| Crystal | System | Functional | Intrinsic atomic orbital (IAO) charge on the Si center [e] | IAO-derived partial atomic charge on the Ge being displaced [e] |
|---|---|---|---|---|
| TS3 (aqueous Si–Ge cleavage by OH⁻, Si(OH)₃-Ge(SiH₃)₃ cluster model of SiGe) | 3 further explicit waters, etchant at 1 mol/L, associative path; at this point: H transfer | ωB97M-V/SMD//B3LYP-D4 | 1.91 | -0.42 |